r²SCAN with spin–orbit coupling gives Cs₂SrMgF₆ (P4/mmm) a valence spin splitting of 0.00 meV, a valence spin splitting coefficient α of 0.00 eV Å, a conduction spin splitting of 0.00 meV and a conduction spin splitting coefficient α of 0.00 eV Å.